Computed values

When one impact of a neutral 8 eV He atom on clean W(100) surface (target at 0 K, bombarded at normal incidence, line of incidence 1.81 and 1.89 Å from two W atoms in the top surface plane, depth zero at the highest host atom, negative on the vacuum side) is calculated with r2SCAN molecular dynamics (remark: one trajectory, not a mean), the change in potential energy ΔU at t = 0.7 fs is 0.06 eV, the change in potential energy ΔU at t = 4 fs is 0.19 eV, the change in potential energy ΔU at t = 7.4 fs is 0.51 eV, the change in potential energy ΔU at t = 10.8 fs is 1.20 eV, the change in potential energy ΔU at t = 14.6 fs is 2.72 eV and the change in potential energy ΔU at t = 19.1 fs is 4.77 eV.
When the recoil ejection of Si(NH2) from the surface of Si(100)-(2×1), with one NH2 and one H on each dimer, and every NH2 on the same side of the row (one run with Si(NH<sub>2</sub>) recoiling as a unit at an initial 8.5 eV along the outward normal, bound to the surface by 3 Si–Si bonds, its Si starting 2.25 Å below the uppermost atom, 1.18 nm² supercell at 0 K) is calculated with r2SCAN molecular dynamics, the change in potential energy ΔU at t = 8.71 fs is 0.98 eV, the change in potential energy ΔU at t = 17.71 fs is 2.78 eV, the change in potential energy ΔU at t = 29.71 fs is 4.76 eV, the change in potential energy ΔU at t = 44.71 fs is 5.53 eV, the change in potential energy ΔU at t = 62.31 fs is 5.59 eV and the change in potential energy ΔU at t = 82.21 fs is 6.12 eV.